- bare Pd(111) slab, C atom (bonded to 2 H, O and C) of intact adsorbed EtOH, surface coverage 0.95 nm⁻²: r²SCAN on r²SCAN+rVV10 geometries Bader atomic charge q(C) in the electronic ground state 0.48 e, C Bader charge (core-hole state, incl. hole charge) -0.61 e, change in adsorbate Bader electron population from the ground state to the core-hole state (overestimates electron transfer) 0.35
- a-InZnO (In:Zn = 2:1), O atom (bonded to 2 In and 1 Zn; to 4 In without the defect; 3.01 Å from the defect) at interstitial H (charge -1; as H on metal; nearest metals In at 1.8 Å, In at 1.9 Å, In at 3.0 Å, In at 3.4 Å and Zn at 3.7 Å): r2SCAN (remark: not checked against measurements; a learned potential made the glass; usually not the lowest form at this charge; includes a lasting rearrangement of the glass; without the cell's charged background, about 0.2 eV higher per unit of positive charge; with the core hole its sign may differ) initial-state oxygen 1s core-electron binding energy minus its mean value in the film without defects -0.30 eV, initial-state O 1s core-level binding energy shift relative to the same atom in the defect-free structure -0.39 eV
- surface-hydroxylated m-HfO₂(1̄11) (2.3 OH_t and 2.3 OH_br per nm²), adsorbed product of the step O-Hf(NEtMe)3* + O → O-Hf(NEtMe)2(NMeCHMe)* + OH (earlier: Hf(NEtMe)4 binds at O-H and loses NEtMe as HNEtMe), surface coverage 0.76 nm⁻²: r²SCAN on r²SCAN+rVV10 geometries (remark: the product may have lower forms) adsorption-induced vacuum level shift ΔE_vac (relative to the surface without adsorbate) -0.64 eV
- O-vacancy defect near the interface between HfSiO₄ and Si(001), 7.1 Å into the amorphous HfSiO4 from interface 1, the upper (001) face of Si against HfSiO4, total charge 0, reaction: the O vacancy + H2 → 2 H on its cations: r2SCAN (remark: one path at one site in one model; only H's modes are counted; not checked against measurements) ZPE correction to the forward barrier (H) -0.031 eV, zero-point correction to the forward migration or reaction barrier for ²H -0.022 eV, zero-point shift of the backward barrier, protium -0.046 eV, ΔE_ZPE,rev (D) -0.033 eV, ΔZPE of reaction for H 0.015 eV, ZPE correction to the reaction energy (D) 0.010 eV